| formula | space group | case | theory | cell length a [Å] | b-axis lattice constant [Å] | cell parameter along the c axis [Å] | doped-site bond distance d_avg, averaged over the 6 nearest neighbours [Å] | ΔV_atom/V_atom [%] |
|---|---|---|---|---|---|---|---|---|
| W2S3Se | C2/m | Bi on the W site (next to 4 S and 2 Se), 1 in 8 | PBE+D3(BJ) | 25.10 | 3.269 | 5.697 | 2.673 | 5.133 |